Computed values

| Compound | Space group | Functional | Result |
|---|---|---|---|
| BiIn2Te | R-3m | PET-OMat-S (machine-learned potential) | isotropic shear modulus μ (Hill approximation) 11.84 GPa; aggregate Young's modulus Y (VRH) 32.47 GPa; c11 57.55 GPa; c12 31.04 GPa; c13 36.00 GPa; c33 56.06 GPa |
| ZnLuPO | R-3m | MACE-MPA-0+D3(BJ) (machine-learned potential) | isotropic shear modulus μ (Hill approximation) 57.01 GPa; aggregate Young's modulus Y (VRH) 147.8 GPa; c11 206.7 GPa; c12 86.46 GPa; c13 72.32 GPa; c33 214.3 GPa |
| GaAsO4 | I-4 | DFT-PBEsol | isotropic shear modulus μ (Hill approximation) 13.89 GPa; aggregate Young's modulus Y (VRH) 34.99 GPa; c11 49.69 GPa; c12 -1.37 GPa; c13 21.62 GPa |
| GaIn2AsSb2 | Cm | PET-OMat-S (machine-learned potential) | isotropic shear modulus μ (Hill approximation) 22.55 GPa; aggregate Young's modulus Y (VRH) 58.82 GPa; Poisson's ratio (Voigt–Reuss–Hill average) 0.304; speed of sound (longitudinal, polycrystalline) 3.441 km/s; transverse wave speed cT in a polycrystalline solid 1.825 km/s; Debye temperature from elastic constants 206.9 K |
| Ca2CN2I2 | C2/m | DFT-PBEsol | isotropic shear modulus μ (Hill approximation) 8.80 GPa; aggregate Young's modulus Y (VRH) 22.26 GPa; Poisson's ratio (Voigt–Reuss–Hill average) 0.265; speed of sound (longitudinal, polycrystalline) 2.799 km/s; transverse wave speed cT in a polycrystalline solid 1.582 km/s |
| HgCd2Se2Te | Cm | PET-OMAD-S (machine-learned potential) | isotropic shear modulus μ (Hill approximation) 13.72 GPa; aggregate Young's modulus Y (VRH) 37.47 GPa; Poisson's ratio (Voigt–Reuss–Hill average) 0.365; speed of sound (longitudinal, polycrystalline) 3.155 km/s; transverse wave speed cT in a polycrystalline solid 1.452 km/s; Debye temperature from elastic constants 156.3 K |
| SrCaSb | I4/mmm | PET-OMAD-S (machine-learned potential) | isotropic shear modulus μ (Hill approximation) 21.82 GPa; aggregate Young's modulus Y (VRH) 52.56 GPa; c11 51.20 GPa; c12 9.85 GPa; c13 17.14 GPa; c33 87.25 GPa |
| Pd5Co | Cmmm | PET-OMat-S (machine-learned potential) | isotropic shear modulus μ (Hill approximation) 57.27 GPa; aggregate Young's modulus Y (VRH) 153.0 GPa; Poisson's ratio (Voigt–Reuss–Hill average) 0.336; speed of sound (longitudinal, polycrystalline) 4.565 km/s; transverse wave speed cT in a polycrystalline solid 2.269 km/s; Debye temperature from elastic constants 309.4 K |
| In4CdMgO8 | F-43m | PET-MAD-S 1.6 (machine-learned potential) | isotropic shear modulus μ (Hill approximation) 51.25 GPa; aggregate Young's modulus Y (VRH) 137.6 GPa; maximum zone-centre vibrational frequency of the computational cell 620.9 cm⁻¹; mixing enthalpy with respect to Fd-3m CdIn2O4 and Fd-3m MgIn2O4 9.754 meV/atom; Poisson's ratio (Voigt–Reuss–Hill average) 0.342; speed of sound (longitudinal, polycrystalline) 5.763 km/s |
| CdSrO2 | R-3m | PET-OMat-S (machine-learned potential) | isotropic shear modulus μ (Hill approximation) 34.71 GPa; aggregate Young's modulus Y (VRH) 93.69 GPa; c11 167.9 GPa; c12 90.29 GPa; c13 64.31 GPa; c33 163.1 GPa |
| RuAsO4 | I4_1md | PET-OMat-S (machine-learned potential) | isotropic shear modulus μ (Hill approximation) 102.2 GPa; aggregate Young's modulus Y (VRH) 250.4 GPa; c11 353.9 GPa; c12 -0.15 GPa; c13 68.10 GPa; c33 398.4 GPa |
| MgZr4Ag | P4/mmm | EAM (force field) | isotropic shear modulus μ (Hill approximation) 30.31 GPa; aggregate Young's modulus Y (VRH) 82.20 GPa; c11 151.2 GPa; c12 52.81 GPa; c13 84.18 GPa; c33 111.5 GPa |
| Pt3HfMg2 | P4/mmm | MACE-MPA-0 (machine-learned potential) | isotropic shear modulus μ (Hill approximation) 40.06 GPa; aggregate Young's modulus Y (VRH) 109.6 GPa; c11 161.6 GPa; c12 142.6 GPa; c13 107.1 GPa; c33 204.6 GPa |
| MgS2O6 | R3 | SevenNet-0+D3(BJ) (machine-learned potential) | isotropic shear modulus μ (Hill approximation) 13.14 GPa; aggregate Young's modulus Y (VRH) 32.42 GPa; c11 66.43 GPa; c12 10.89 GPa; c13 2.12 GPa; c33 32.80 GPa |
| MgZrZn6 | P4/mmm | PET-OMat-S (machine-learned potential) | isotropic shear modulus μ (Hill approximation) 42.23 GPa; aggregate Young's modulus Y (VRH) 106.3 GPa; c11 132.2 GPa; c12 34.50 GPa; c13 55.62 GPa; c33 104.7 GPa |
| InAl2P2N | I-4m2 | PET-OMat-S (machine-learned potential) | isotropic shear modulus μ (Hill approximation) 43.75 GPa; aggregate Young's modulus Y (VRH) 113.2 GPa; c11 164.3 GPa; c12 52.73 GPa; c13 72.14 GPa; c33 109.7 GPa |